Simulation summary

Task: estimate the PBE result for TaWMo (Fmm2) (-1.5% uniaxial strain along [100]).
Answer: longest Mo–X distance (X = first-shell neighbor) 2.796 angstrom and mean transverse strain ε_trans 0.447 %

Q: What does rev-vdW-DF2 give for Mo3SnTe8 (Pmm2, No. 25)?
A: The longest Mo–X distance (X = first-shell neighbor) is 2.841 angstrom.

Q: What does PBE+D3(BJ) give for WMo3Te8 (Pm) (+0.5% uniaxial strain along [010])?
A: The longest Mo–X distance (X = first-shell neighbor) is 2.879 angstrom and the mean transverse strain ε_trans is -0.170 %.

Task: estimate the PBEsol result for W2MoSi6 (C222, No. 21) (+1.5% [100] uniaxial strain).
Answer: longest Mo–X distance (X = first-shell neighbor) 2.668 angstrom and mean transverse strain ε_trans -0.281 %

Q: What does PBE+D3(BJ) give for W2MoReS8 (Cm, No. 8) ((100)-plane biaxial strain: +1%)?
A: The longest Mo–X distance (X = first-shell neighbor) is 2.415 angstrom and the strain along the (100) plane normal is -0.433 %.

Q: What does PBE give for WMoSiN (Pmm2, No. 25)?
A: The longest Mo–X distance (X = first-shell neighbor) is 2.190 angstrom.

Task: estimate the r²SCAN result for ordered W0.5Mo0.5O3 (Imma, No. 74) (at 2 GPa).
Answer: longest Mo–X distance (X = first-shell neighbor) 1.892 angstrom and ΔV/V -1.486 %

Q: What does PBE+D3(BJ) give for ordered VW0.5Mo0.5S4 (Pmm2, No. 25) ((010)-plane biaxial strain: -0.75%)?
A: The longest Mo–X distance (X = first-shell neighbor) is 2.385 angstrom and the strain along the (010) plane normal is 0.275 %.

Task: estimate the PBE+D3(BJ) result for ordered MoS1.5Se0.25Te0.25 (Pm, No. 6) (at 2 GPa).
Answer: longest Mo–X distance (X = first-shell neighbor) 2.691 angstrom and ΔV/V -3.330 %

Q: What does PBE+D3(BJ) give for ordered W0.5Mo0.5Se2 (Pmma, No. 51) ((001)-plane biaxial strain: +1%)?
A: The longest Mo–X distance (X = first-shell neighbor) is 2.535 angstrom and the strain along the (001) plane normal is -0.262 %.

Task: estimate the r²SCAN result for Ti3MoSi3Ge (Pmm2, No. 25) ((100)-plane biaxial strain: +1.6%).
Answer: longest Mo–X distance (X = first-shell neighbor) 2.964 angstrom and strain along the (100) plane normal -1.459 %

Task: estimate the PBEsol result for Mo2RhPt (Pmm2) (-0.8% biaxial strain in the (100) plane).
Answer: longest Mo–X distance (X = first-shell neighbor) 2.800 angstrom and strain along the (100) plane normal 1.038 %

Task: estimate the r²SCAN result for AlW2Mo3 (Pm, No. 6) ((100)-plane biaxial strain: -1%).
Answer: longest Mo–X distance (X = first-shell neighbor) 3.236 angstrom and strain along the (100) plane normal 0.833 %

Q: What does PBEsol give for NbMo5 (Cmmm, No. 65) ((001)-plane biaxial strain: +1%)?
A: The longest Mo–X distance (X = first-shell neighbor) is 3.204 angstrom and the strain along the (001) plane normal is -0.911 %.

Q: What does r²SCAN give for ordered W0.75Mo0.25O3 (Cm, No. 8) (+2.4% [100] uniaxial strain)?
A: The longest Mo–X distance (X = first-shell neighbor) is 1.763 angstrom and the mean transverse strain ε_trans is -0.922 %.

Task: estimate the PBE result for Mo2S3 (P21/m, No. 11) ((100)-plane biaxial strain: +2.4%).
Answer: longest Mo–X distance (X = first-shell neighbor) 2.841 angstrom and strain along the (100) plane normal -1.510 %

Task: estimate the PBEsol result for TiTaMo2 (Imm2, No. 44) ((100)-plane biaxial strain: +2%).
Answer: longest Mo–X distance (X = first-shell neighbor) 2.794 angstrom and strain along the (100) plane normal -1.564 %

Task: estimate the PBE+D3(BJ) result for ordered W0.75Mo0.25Se2 (Pmm2, No. 25) ((010)-plane biaxial strain: +1.5%).
Answer: longest Mo–X distance (X = first-shell neighbor) 2.544 angstrom and strain along the (010) plane normal -0.567 %

Q: What does PBEsol give for MoGe2 (Pnma) (-1.5% biaxial strain in the (001) plane)?
A: The longest Mo–X distance (X = first-shell neighbor) is 2.882 angstrom and the strain along the (001) plane normal is 0.846 %.

Q: What does PBE give for WMo (Cmmm) (-1% biaxial strain in the (001) plane)?
A: The longest Mo–X distance (X = first-shell neighbor) is 2.754 angstrom and the strain along the (001) plane normal is 0.919 %.

Task: estimate the PBEsol result for ordered W0.5Mo0.5Si2 (C2/m, No. 12) (-3% [001] uniaxial strain).
Answer: longest Mo–X distance (X = first-shell neighbor) 2.629 angstrom and mean transverse strain ε_trans 0.624 %

Q: What does PBE+D3(BJ) give for ordered NbW0.5Mo0.5S4 (Cm, No. 8) ((100)-plane biaxial strain: -2.4%)?
A: The longest Mo–X distance (X = first-shell neighbor) is 2.402 angstrom and the strain along the (100) plane normal is 0.805 %.

Task: estimate the PBE+D3(BJ) result for ordered W0.75Mo0.25S2 (Imm2, No. 44) ((010)-plane biaxial strain: -2%).
Answer: longest Mo–X distance (X = first-shell neighbor) 2.393 angstrom and strain along the (010) plane normal 0.670 %

Task: estimate the rev-vdW-DF2 result for orthorhombic MoO3 (-1% [100] uniaxial strain).
Answer: longest Mo–X distance (X = first-shell neighbor) 1.948 angstrom and mean transverse strain ε_trans 0.089 %

Task: estimate the r²SCAN result for TaWMo2 (P2/m, No. 10) ((001)-plane biaxial strain: -1%).
Answer: longest Mo–X distance (X = first-shell neighbor) 2.803 angstrom and strain along the (001) plane normal 0.936 %

Task: estimate the PBEsol result for Na2VMoO4 (C2/m) (+1.5% biaxial strain in the (010) plane) (remark: doubtful).
Answer: longest Mo–X distance (X = first-shell neighbor) 2.111 angstrom and strain along the (010) plane normal -0.749 %

Q: What does PBEsol give for Mo5B6 (Cmmm) (-3% biaxial strain in the (001) plane)?
A: The longest Mo–X distance (X = first-shell neighbor) is 2.429 angstrom and the strain along the (001) plane normal is 3.163 %.

Q: What does PBE+D3(BJ) give for TaMoSe4 (Pmmn, No. 59)?
A: The longest Mo–X distance (X = first-shell neighbor) is 2.550 angstrom.

Q: What does r²SCAN give for ordered W0.5Mo0.5N (Pmc21, No. 26) ((100)-plane biaxial strain: -1.5%)?
A: The longest Mo–X distance (X = first-shell neighbor) is 2.204 angstrom and the strain along the (100) plane normal is 1.028 %.

Task: estimate the PBE result for ReMoO6 (Cmmm, No. 65) ((100)-plane biaxial strain: -1.5%).
Answer: longest Mo–X distance (X = first-shell neighbor) 1.912 angstrom and strain along the (100) plane normal 0.516 %

Task: estimate the PBEsol result for NbWMo2 (Pm, No. 6) ((001)-plane biaxial strain: +2%).
Answer: longest Mo–X distance (X = first-shell neighbor) 2.807 angstrom and strain along the (001) plane normal -1.784 %

Q: What does PBE+D3(BJ) give for MoAsI (Pnma, No. 62) (at 6 GPa)?
A: The longest Mo–X distance (X = first-shell neighbor) is 2.874 angstrom and the ΔV/V is -7.911 %.